Computed values

film of cubic CaSe (100) on tetragonal BaTiO3 (110) by r2SCAN+rVV10 => work of separation 0.809 J/m², shortest distance across 2.25 Å, interface dipole 0.523 eV
Fd-3m CoAl2O4(100) on Cmc21 SrBi2Ta2O9(100) by r2SCAN+rVV10 => work of separation 3.63 J/m², shortest distance across 1.89 Å, interface dipole 1.09 eV
film of tetragonal Ba2ZnN2 (001) on cubic GaAs (110), fit 2 by r2SCAN+rVV10 => work of separation 0.545 J/m², shortest distance across 3.36 Å, interface dipole -2.38 eV
film of cubic ZnSe (110) on orthorhombic NiFe2O4 (100) [spinel (110)] by r2SCAN+rVV10 => work of separation 1.11 J/m², shortest distance across 1.95 Å, interface dipole -0.0760 eV
film of monoclinic Ta2O5 (110) on cubic SrTiO3 (100) by r2SCAN+rVV10 => work of separation 1.75 J/m², shortest distance across 1.78 Å, interface dipole 0.102 eV
F-43m CdSe(110) on R-3m KErTe2(10-14) by r2SCAN+rVV10 => work of separation 0.572 J/m², shortest distance across 2.88 Å, interface dipole 0.790 eV
film of bcc Ta (110) on orthorhombic GeF2 (101) by r2SCAN+rVV10 (remark: this method failed a lab check: work of separation) => work of separation 2.05 J/m²
film of rhombohedral KYS2 (10-11) on tetragonal CuGaS2 (110) by r2SCAN+rVV10 => work of separation 0.380 J/m², shortest distance across 2.28 Å, interface dipole -1.41 eV
film of monoclinic MoO2 (10-1) on hexagonal WC (11-20), fit 2 by r2SCAN+rVV10 => work of separation 4.58 J/m², shortest distance across 2.06 Å, contact potential 0.00270 eV
film of tetragonal AlGaAs2 (112) [zincblende (110)] on hexagonal MoSe2 (0001) by r2SCAN+rVV10 => work of separation 0.257 J/m², shortest distance across 3.51 Å, interface dipole -0.0333 eV
film of orthorhombic BaZnF4 (010) on tetragonal CuInS2 (101) by r2SCAN+rVV10 => work of separation 0.337 J/m², shortest distance across 2.10 Å, interface dipole -0.467 eV
film of tetragonal Ti5Te4 (110) on tetragonal MnIr (110) by r2SCAN+rVV10 => work of separation 2.22 J/m², shortest distance across 2.51 Å, contact potential -1.00 eV
film of cubic NdB6 (111) on hexagonal V2AlC (0001) by r2SCAN+rVV10 => work of separation 4.30 J/m², shortest distance across 2.29 Å, contact potential -0.750 eV
P63mc InN(0001)A on P21/m V2O5(001) by r2SCAN+rVV10 => work of separation 1.49 J/m², shortest distance across 1.39 Å
P63/mmc WS2(0001) on Imma Ca3GeO(011) by r2SCAN+rVV10 => work of separation 0.696 J/m², shortest distance across 2.78 Å, interface dipole 1.19 eV
film of fcc Pd (100) on fcc Cu (100), fit 4 by r2SCAN+rVV10 => work of separation 3.67 J/m², shortest distance across 2.38 Å, contact potential 0.677 eV